First-principles data

| formula | space group | case | theory | result | experiment |
|---|---|---|---|---|---|
| HfSeH2 | #160 | - | BLYP | calculated E_gap 0.85 eV | - |
| ZnAlBO4 | I-4 | at 12 GPa | PBEsol | static relative permittivity 6.7 | - |
| YAlO3 (yttrium monoaluminate) | #74 | -3% uniaxial deformation along [100], cell otherwise fixed | HSE06 | calculated direct band gap 6.019 eV | - |
| CoPS (cobalt phosphosulphide) | #31 | +2% strain applied along the [100] axis | optB88-vdW | calculated E_gap 0.17 eV | unstrained CoPS (pyrite-type derivative, tetragonal): band gap = 0.4 eV (298 K) |